In2Al6AsSb7 (space group P3m1), Pb substituting for In (next to 3 As and 1 Sb), 1 in 6
functional: r2SCAN
unit cell dimension a: 4.395 Å
unit cell dimension c: 28.93 Å
mean dopant-site bond length (CN = 4): 2.878 Å
volume change per atom: 0.850 %

TaMoS4 (space group R3m, #160)
functional: r2SCAN+D3(BJ)
unit cell dimension a: 3.249 Å
unit cell dimension c: 36.44 Å

Ga4Al3As7 (space group P1), Pb substituting for Al (site 2 of 2), 1 in 6
functional: r2SCAN
unit cell dimension a: 5.740 Å
lattice constant b: 7.021 Å
unit cell dimension c: 9.065 Å
mean dopant-site bond length (CN = 4): 2.757 Å
volume change per atom: 3.350 %

Mo3P (space group I-42m, #121)
functional: r2SCAN
unit cell dimension a: 9.798 Å
unit cell dimension c: 4.819 Å
measured: a = 9.794, c = 4.827 Å (α-V3S type)